Computed values

Calculations on the (11-23) surface of Zr2W3Os (space group R-3m) with DFT (r2SCAN) yield an electron work function of 3.98 eV.
Calculations on the (101) surface of La2MnO4 (space group I4/mmm) with DFT (r2SCAN) yield an electron work function of 2.93 eV.
With DFT (r2SCAN), we obtain for the Fe6Ge2P(20-21) surface (space group P-62m, No. 189) an electron work function of 4.53 eV.
With DFT (r2SCAN), we obtain for the (0001) surface of Ag4Cd2Al3 (space group R3m) an electron work function of 4.28 eV.
With DFT (r2SCAN), we obtain for the HfN5Y4(31-2) surface (space group C2/m, No. 12) an electron work function of 1.79 eV.
With DFT (r2SCAN), we obtain for the Si2SrZn2(112) surface (space group I4/mmm, No. 139) an electron work function of 3.93 eV.
Calculations on the (20-25) surface of Ti2MnCo3 (space group R-3m) with DFT (r2SCAN) yield an electron work function of 3.83 eV.
Calculations on the AsInS2Zr2(0001) surface (space group P-3m1, No. 164) with DFT (r2SCAN) yield an electron work function of 3.30 eV.